First-principles data

Ba3Ca4Au4 (Immm); r²SCAN+rVV10; calculated band gap: 0.00 eV
α-PbO2 (Pbcn), interstitial P; r2SCAN; volume that one added P atom takes up: 48.5 Å³; change of the cell's net moment with one P atom added: 0.00 μB